Calculated properties

H-terminated Ge(111) (one H per surface Ge atom), etch step (*Ge)GeH3 → *GeH + GeH2(g) (GeH2 leaving), 1.25 nm² slab model
functional: HSE06-D3(BJ)//r2SCAN+rVV10 with a ωB97M-V cluster correction
remark: r2SCAN+rVV10 missed its lab check on barriers; a lower path may exist; the products lie above the transition state; the saddle covers only part of the step
activation barrier: 1.71 eV
effective activation energy Ea,eff (largest rise from any state to any subsequent state, desorption included): 2.24 eV

low-cristobalite SiO2(101) with 4.9 single silanol groups per square nanometre, reaction O-TaCl4* + AlEt3 → O-TaEtCl3* + AlEt2Cl (ligand swap with a co-reactant; following O-H* + TaCl5 → O-TaCl4* + HCl; the grafted Ta is bonded to one O and one OH of the surface), lateral cell area of 1.63 nm²
functional: RPBE//r2SCAN+rVV10
remark: not checked against measurements; a lower path may exist
activation energy with respect to the adsorbed reactant: 0.06 eV
saddle-point energy relative to the separated reactants: 0.18 eV
reverse barrier from the adsorbed products: 0.65 eV
Ea,overall incl. desorption (largest energy increase from any state to a later one): 0.18 eV